Computed values

r2SCAN meta-GGA run on 4H-SiC (space group P63mc), Cl on C's site next to interstitial O finished: transition level above valence band (+3/+1) = 0.15 eV, transition level above valence band (+1/0) = 2.14 eV, transition level above valence band (0/-1) = 2.63 eV